Calculated properties

the gas-phase dissociative ionization e⁻ + Ir(allyl)(CO)2 → Ir(allyl)(CO)⁺ + CO + 2 e⁻ | CCSD(T)//ωB97X-D3(BJ) (remark: not checked against measurements) | thermochemical threshold energy at 0 K 10.00 eV
gas-phase dissociative ionization e⁻ + TeMe(OSiMe3) → TeMe + OSiMe3⁺ (rearranged) + 2 e⁻ | PBE0-D3(BJ)//ωB97X-D3(BJ) (remark: not checked against measurements) | thermochemical threshold energy at 0 K 8.69 eV
gas-phase dissociative electron attachment e⁻ + SbCl3(PMe3) → SbCl2(PMe3) + Cl⁻ | B2GP-PLYP-D3(BJ)//ωB97X-D3(BJ) (remark: not checked against measurements) | thermochemical threshold energy at 0 K -0.19 eV
gas-phase dissociative electron attachment e⁻ + SbCl2(OtBu) → SbCl(OtBu) + Cl⁻ | B2GP-PLYP-D3(BJ)//ωB97X-D3(BJ) (remark: not checked against measurements) | thermochemical threshold energy at 0 K -0.04 eV
gas-phase dissociative electron attachment e⁻ + SbH2(OSiMe3) → SbH2 + OSiMe3⁻ | r2SCAN-D4//ωB97X-D3(BJ) (remark: not checked against measurements) | thermochemical threshold energy at 0 K 0.43 eV
gas-phase dissociative ionization e⁻ + TiH(NHMe)3 → Ti(NHMe)3 + H⁺ + 2 e⁻ | CCSD(T)//ωB97X-D3(BJ) (remark: not checked against measurements) | thermochemical threshold energy at 0 K 16.48 eV
gas-phase dissociative ionization e⁻ + Ge(OH)(iPr-amd) → Ge(OH)⁺ + iPr-amd + 2 e⁻, iPr-amd: N,N'-diisopropylacetamidinato | PBE0-D3(BJ)//ωB97X-D3(BJ) (remark: not checked against measurements) | thermochemical threshold energy at 0 K 10.60 eV